DFT results

When Sb on Zn's site in ZnInGaO4 in R3m (ordered model, charge +1, no free-carrier scattering, 1e20 defects/cm³, 300 K, relaxation-time approximation) is calculated with r2SCAN + T-matrix and Boltzmann transport (remark: this method missed its lab check on dopants that give free carriers; the defect's scattering is probably a little low; the real, disordered material conducts heat much less well), the phonon mean-free-path threshold below which 50% of heat conduction occurs is 34 nm.